{"compound": "Mo6W5Sc", "space_group": "Immm, orthorhombic", "method": "r2SCAN", "E_f [eV/atom]": 0.01}
{"compound": "CuPd3La2P4", "space_group": "P-4m2, tetragonal", "method": "r2SCAN", "electronic density of states at the Fermi level N(EF) [per eV per atom]": 0.27}
{"compound": "HfBiTe", "space_group": "R-3m, rhombohedral", "method": "r²SCAN+rVV10", "bismuth 6s occupation number per atom": 1.8, "normalized first moment of the occupied Bi 6s projected density of states about EF [eV]": -10.56, "bismuth 6p occupation number per atom": 3.3, "normalized first moment of the occupied Bi 6p projected density of states about EF [eV]": -2.21, "hafnium 5d occupation number per atom": 3.0, "tellurium 5s occupation number per atom": 1.8}
{"compound": "Np2BaF8", "space_group": "C2/m, monoclinic", "method": "r2SCAN", "me* (DOS) [m_0]": 36, "effective density of states in the conduction band at 300 K [cm⁻³]": 5.4e+21, "energy offset of the next same-spin conduction band [eV]": 0.00, "m*_DOS,h [m_0]": 48, "valence-band effective DOS at 300 K [cm⁻³]": 8.4e+21, "splitting between the top valence band and the next same-spin band [eV]": 0.00}
{"compound": "InAuCuMg", "space_group": "F-43m, cubic", "method": "r2SCAN", "copper 3d occupation number per atom": 9.8, "normalized first moment of the occupied Cu 3d projected density of states about EF [eV]": -3.30, "gold 5d occupation number per atom": 9.7, "normalized first moment of the occupied Au 5d projected density of states about EF [eV]": -5.54, "indium 5s occupation number per atom": 1.4, "normalized first moment of the occupied In 5s projected density of states about EF [eV]": -6.50}
{"compound": "Al3ZnPt4Y2", "space_group": "P-4m2, tetragonal", "method": "r2SCAN", "imaginary part of the dielectric constant due to interband transitions at 0.5 eV": 80, "imaginary part of the dielectric constant due to interband transitions at 0.75 eV": 54, "imaginary part of the dielectric constant due to interband transitions at 1 eV": 38, "imaginary part of the dielectric constant due to interband transitions at 1.25 eV": 24, "imaginary part of the dielectric constant due to interband transitions at 1.5 eV": 23, "imaginary part of the dielectric constant due to interband transitions at 2 eV": 13}
{"compound": "Th2TlK3S6", "space_group": "C2/m, monoclinic", "method": "r²SCAN with spin–orbit coupling", "magnitude of the valence-band spin splitting [meV]": 0.00, "coefficient α of the SOC-induced valence-band spin splitting [eV Å]": 0.00, "CB spin splitting [meV]": 0.00, "SOC-induced spin-splitting parameter α (conduction band) [eV Å]": 0.00}
{"compound": "Sc3MnSe6", "space_group": "R-3, rhombohedral", "method": "r2SCAN", "in-plane electron effective mass m*ab [m_0]": 1.5, "me* along c [m_0]": 2.1}
{"compound": "SrBaGeO4", "space_group": "P21/m, monoclinic", "method": "r2SCAN", "oxygen 2p occupation number per atom": 5.2, "occupied O 2p band center relative to the valence band maximum [eV]": -1.44}
{"compound": "SnAlZr6", "space_group": "P-6m2, hexagonal", "method": "r2SCAN", "average Bader volume per Zr atom [Å^3]": 20.1, "average Bader volume per Al atom [Å^3]": 23.9, "average Bader volume per Sn atom [Å^3]": 29.3}
{"compound": "Ag6AuSb", "space_group": "P-1", "method": "r2SCAN", "distance between nearest silver atoms [Å]": 2.71, "Ag–Au nearest-neighbor distance [Å]": 2.87, "Ag–Sb nearest-neighbor distance [Å]": 2.93}
{"compound": "C14H10N2O9Re2", "space_group": "P-1, triclinic", "method": "r²SCAN+rVV10", "carbon 2p occupation number per atom": 2.4, "occupied C 2p band center relative to the valence band maximum [eV]": -5.57, "oxygen 2p occupation number per atom": 4.4, "occupied O 2p band center relative to the valence band maximum [eV]": -6.28}
{"compound": "InFrO2", "space_group": "I-42d, tetragonal", "method": "r2SCAN", "In–O nearest-neighbor distance [Å]": 2.06, "Fr–O nearest-neighbor distance [Å]": 3.13}
{"compound": "Pd12IrFe3", "space_group": "P4/mmm, tetragonal", "method": "r2SCAN", "μ0M [T]": 0.79, "P(EF) [%]": -52}
{"compound": "Bi11Ba13O36", "space_group": "P-1, triclinic", "method": "r2SCAN", "oxygen 2p occupation number per atom": 5.1, "normalized first moment of the occupied O 2p projected density of states about EF [eV]": -2.69}
{"compound": "CuPtMg2", "space_group": "Fm-3m, cubic", "method": "r2SCAN", "second-order elastic constant C11 [GPa]": 120, "second-order elastic constant C12 [GPa]": 96.9, "second-order elastic constant C44 [GPa]": 75.8}